Simulation summary

When the point defect V_Cd⁰ in cubic CdF2 (24-atom supercell) is calculated with PBE+D3, the net spin moment of the cell is 2 μB and the largest spin moment on one atom is 0.116 μB.
We ran DFT-PBE on the Ni2CoSi6 (100) surface [No. 139] (7.6-Å-thick slab) and found that its surface energy is 1.35 J/m2.
We ran DFT-PBEsol on the 4H-ZnSe (10-10) surface (3.5-Å-thick slab) and found that its calculated smallest direct gap is 2.121 eV. Experiment gives bulk ZnSe (F-43m) a band gap of 2.58 eV (298 K).
When the point defect Vac_O⁰ (site 4 of 8) in VTi2HfO8 [No. 6] (24-atom supercell) is calculated with WC, the net spin moment of the cell is 4 μB and the largest spin moment on one atom is 1.620 μB.
We ran r2SCAN+D3(BJ) on the 4H-Ge (10-10) surface [No. 194] (13.9-Å-thick slab passivated with hydrogen) (remark: doubtful: it includes the strain energy of another functional's geometry) and found that its surface energy relative to the bulk and H2 molecules is 0.420 J/m².
We ran vdW-DF on the (11-20) surface of Li4MgHg2Ge [R3m] (4.6 Å film) and found that its density of states within about 0.2 eV of the Fermi level is 0.345 states/eV per atom.
We ran hybrid DFT (HSE06) on Sc2YN3 [No. 71] and found that its calculated smallest direct gap is 1.621 eV.
We ran DFT (LDA) on an atomically thin sheet of Ni3CuI8 [No. 12] (1L) and found that its net magnetic moment is 0.45 μB/atom.